Simulation summary

Formula & Space group & System & Method & Configurational energy (P21 ordering taken as zero) [meV per atom] \\
\hline
GeSiO4 & P1 & C2 atomic arrangement with 75% mixed pairs & DFT (PBE) & -2.031 \\
Cd3ZnSe4 & Pmc21 & - & DFT (PBEsol) & -1.105 \\